Calculations on paramelaconite (Cu4O3) with PBEsol (remark: doubtful) yield a 589 nm reflectivity of 26.55 %, a refractive index at 589 nm of 2.314, an optical constant k at λ = 589 nm of 1.272, a refractive index at 193 nm of 1.126 and an optical constant k at λ = 193 nm of 1.354.
With r2SCAN, we obtain for tetragonal Y2Mn3OsSi4 (yttrium manganese osmium silicide) (space group P-4m2) a theoretical band-gap energy of 0.00 eV.
Calculations on triclinic Pt-Pd-Fe compound Pt4PdFe7 (space group P-1) with PET-OMat-S (machine-learned potential) yield a shear modulus (VRH average) of 57.87 GPa, a polycrystalline Young's modulus (Hill) of 154.6 GPa, a Poisson's ratio (Voigt–Reuss–Hill average) of 0.336, a polycrystalline longitudinal sound velocity of 4.251 km/s, a polycrystalline shear wave velocity of 2.114 km/s and a Debye temperature from elastic constants of 295.5 K.
Calculations on trigonal Ba-Mg-Cu-Bi compound Ba3Mg2Cu2Bi4 (space group P-3m1) with r2SCAN yield a lattice parameter along the a axis of 4.786 Å, a cell length c of 17.87 Å, a mass per unit volume of 6.666 g/cc, a mean NN distance of 3.045 Å, a minimum first-shell coordination distance d_min of Ba of 3.554 Å and a maximum distance from Ba to its first-shell neighbors of 3.653 Å.
With MACE-MPA-0 (machine-learned potential), we obtain for tetragonal Mn-Au-Cd compound MnAu4Cd3 (space group I4/mmm) a bulk elastic modulus of 89 GPa.
Calculations on triclinic InGaAl10N10As2 (space group P1) (+2% uniaxial strain along [100]) with r2SCAN yield a theoretical band-gap energy of 0.00 eV.
With HSE06, we obtain for HgMnBr6 (space group C2/m) a total magnetic moment per atom of 0.38 μB/atom.
With DD-PBE0, we obtain for rhombohedral Ba3SiS4O (space group R3m) (at 1.5 GPa) a theoretical band-gap energy of 4.48 eV.
Calculations on tetragonal Pt-Pd compound PtPd8 (space group I4/mmm) with PET-OMAD-S (machine-learned potential) yield a bulk elastic modulus of 213 GPa.
With RPA@PBEsol, we obtain for tetragonal Sc-Pt-Ag compound ScPtAg2 (space group P4/mmm) (remark: doubtful: it includes the strain energy of another functional's geometry) a ΔHf of -0.45 eV/atom.
Calculations on orthorhombic Cu2HgGeS4 (space group Pmn21) (at 12 GPa) with r2SCAN-L yield a median photon energy hν for optical transitions of 4.836 eV.
Calculations on rhombohedral Sb4Te3 (space group R-3m) (-4.5% uniaxial strain along [11-20]) with r2SCAN+D4 yield a strain energy of 11.16 meV atom⁻¹ and a longitudinal stress in uniaxial tension (+) or compression (−) of -2.525 GPa.
With PET-OMat-S (machine-learned potential), we obtain for tetragonal Mg-Ta-Pd-Ir compound Mg4Ta2Pd3Ir3 (space group P4/mmm) a C44 of 86.97 GPa, a Poisson's ratio (Voigt–Reuss–Hill average) of 0.339, a polycrystalline longitudinal sound velocity of 4.047 km/s, a polycrystalline shear wave velocity of 2.000 km/s and a Debye temperature from elastic constants of 265.8 K.
With GFN1-xTB (tight binding), we obtain for rhombohedral SnSi6C2Ge5 (space group R3m) a mean density of states in a window of roughly ±0.4 eV centred on EF of 0.112 states/eV per atom.
Calculations on trigonal InBiSSe2 (space group P3m1) with HSE06 yield a theoretical smallest valence-to-conduction band gap at the same k-point of 1.348 eV.
Calculations on rhombohedral dicalcium nitride (Ca2N) (space group R-3m) with r2SCAN+D3(BJ) yield a min. optical phonon freq. at Γ (imag. as negative) of 175.5 1/cm.
Calculations on monoclinic Ca3La3As2PS3 (space group Cm) with r2SCAN yield a ΔHf of -2.07 eV/atom.
With r2SCAN, we obtain for ZrIn3 (space group I4/mmm) a Debye temperature from elastic constants of 302.5 K.
Calculations on monoclinic Sc3SbSe2Te4 (space group Pm) with r2SCAN+D3(BJ) yield a mass per unit volume of 5.397 g/cc, a mean NN distance of 2.792 Å, a lattice parameter along the a axis of 7.082 Å, a b-axis length of 4.023 Å, a cell length c of 10.28 Å and an angle β between the conventional lattice vectors a and c of 103.6 degrees.
Calculations on orthorhombic Cu2HgSnTe4 (copper mercury tin telluride) (space group Aem2) with SevenNet-l3i5 (machine-learned potential) yield a mean atomic volume of 31.1 Å3/atom.
With r2SCAN, we obtain for hexagonal Ti-Co compound Ti3Co13 (space group P-6m2) (at 8 GPa) (remark: doubtful) a dilatation ΔV/V of -3.627 %.
Calculations on Cu2GeSeS2 (space group Cc) with SOGGA yield a ΔHf of -0.29 eV/atom.
Calculations on monoclinic CoNiSi2 (cobalt nickel silicide) (space group P21/m) with PBEsol yield a total magnetic moment per atom of 0.08 μB/atom.
With HSE06, we obtain for NaScAs2O7 (space group C2) (-1% biaxial strain in the (001) plane) a theoretical smallest valence-to-conduction band gap at the same k-point of 5.882 eV, a strain energy of 1.296 meV atom⁻¹ and a direction-averaged in-plane stress σip (positive for tension) of -1.357 GPa.